Calculated properties

compound, symmetry, case, method, remark, substitutional energy [eV]
ordered Mg0.75Zn0.25O, Pmm2, "Cl_O center (site 4 of 4), site fraction 1/16", PW91, doubtful: it includes the strain energy of another functional's geometry, 4.10
aluminum diboride, P6/mmm, "Cd_Al center, site fraction 1/8", DFT (PBE), doubtful: it includes the strain energy of another functional's geometry, 2.50
montroydite (mercuric oxide), Pnma, "Br_O center, site fraction 1/16", MACE-MPA-0+D3(BJ) (machine-learned potential), -, 0.70
Mg2HgSeTe2, I-4m2, "Au_Hg center, site fraction 1/5", DFT (PBEsol), -, 0.97
ordered PtS0.5TeSe0.5, P3m1, "I_S center, site fraction 1/4", PBE+D3(BJ), -, 0.75
Hf2CH, R-3m, "O_C center, site fraction 1/7", DFT (PBEsol), -, -2.95
ordered ZnS0.5Se0.5, P-4m2, "Br_S center, site fraction 1/8", DFT (r2SCAN), doubtful, 2.07
antiperovskite Na3OCl, -, "Br_Cl center, site fraction 1/8", DFT-LDA, -, 0.20
Al4N3P, P3m1, "Ge_P center, site fraction 1/4", r2SCAN+SOC, -, 1.80
ordered Ta0.75Nb0.25S2, -, "As_S center (next to 1 Nb and 2 Ta) in a sheet, site fraction 1/24", DFT (PBEsol), -, 2.24
15R-SiC, R3m, "N substituting for C (site 2 of 5), 1 in 20", SevenNet-0 (machine-learned potential), -, -1.50
D019 Ti3Ga, P6_3/mmc, "W_Ti center, site fraction 1/18", revPBE, doubtful: it includes the strain energy of another functional's geometry, 0.51